Calculated properties

pristine RuAl(110), surface Ru atom (bonded to H, 6 Al and 4 Ru; level with the adsorbate-free surface's top heavy atom) beside intact adsorbed SiH3(NiPr2), surface coverage 1.00 nm⁻²; RPBE ΔSCF on r²SCAN+rVV10 geometries (remark: its lab check passed, but had no case like this; at best metastable, as a reacted form is lower); core-level Ru 3d5/2 binding-energy shift (relative to the substrate's own line): -0.06 eV